{"compound": "ZnAlSbTe", "space_group": "R3m, No. 160", "method": "HSE06", "remark": "without spin-orbit coupling", "calculated band gap [eV]": 0.09}
{"compound": "Mg8HgBe7Te16 (magnesium mercury beryllium telluride)", "space_group": "I-4, No. 82", "method": "HSEsol", "calculated band gap [eV]": 2.74}
{"compound": "ScMoO4", "space_group": "P-1", "system": "no spin", "method": "HSE06", "calculated band gap [eV]": 2.02}
{"compound": "Y3In2Ga3O12 (yttrium indium gallium oxide)", "space_group": "Ia-3d, No. 230", "method": "HSE06", "calculated band gap [eV]": 4.57, "measured": "Y3In2Ga3O12 (Ia-3d): band gap = 4.96 eV (powder, Cr3+-doped phosphor host)"}
{"compound": "BeAu2SiSe4", "space_group": "I-4, No. 82", "method": "HSE06", "calculated band gap [eV]": 1.36}
{"compound": "Hf12Sn3MoO32 (hafnium tin molybdenum oxide)", "space_group": "C2, No. 5", "method": "r²SCAN", "calculated band gap [eV]": 0.77}
{"compound": "CuCSeO3F3", "space_group": "R-3, No. 148", "method": "r²SCAN+rVV10", "calculated band gap [eV]": 0.12}
{"compound": "Mg3Hg12RuSe16 (magnesium mercury ruthenium selenide)", "space_group": "Cm, No. 8", "method": "HSE06", "calculated band gap [eV]": 0.00}
{"compound": "PdZr15O32 (palladium zirconium oxide)", "space_group": "P1, No. 1", "method": "HSE06", "calculated band gap [eV]": 3.49}
{"compound": "TmCuW2O8", "space_group": "P2/c", "method": "HSE06", "remark": "4f levels left out", "calculated band gap [eV]": 2.04}
{"compound": "BeGeAsP", "space_group": "Cc, No. 9", "method": "DD-r²SCANH with spin-orbit coupling", "calculated band gap [eV]": 1.34}
{"compound": "TbRu3B2 (terbium ruthenium boride)", "space_group": "P6/mmm, No. 191", "method": "r²SCAN", "remark": "4f levels left out", "calculated band gap [eV]": 0.00}